NdCo₉Si₂ (I4₁/amd); DFT-r2SCAN; cell volume per atom 12.5 Å3/atom
Ca₃Au₂Bi₂ (151) surface (Cmmm); r2SCAN+rVV10; surface formation energy 0.78 J m-2
Ti4BeN2 (Cmcm), (130) surface; RPBE; E_ads(O) from RPBE -2.89 eV
ZrTa₂C (100) surface (Cmmm); RPBE; E_ads(H) from RPBE -1.10 eV
Pd₅Te₆ (C2/m); r2SCAN+rVV10; magnetic moment per atom 0.00 μB per atom
NiZr₂Te₄ (P3̄m1); r2SCAN+rVV10; E_exf 24.3 meV/Å^2; exfoliation energy E_exf (dispersion term omitted) 6.13 meV/Å^2
SrInSnH (112̄0) surface (P3m1); r2SCAN+rVV10; E_vac − E_VBM 4.09 eV
CaSi2O5 (P-1); r2SCAN+U, at the ground state's structure; estimated E_CBM − E_5d for Eu²⁺ 0.00 eV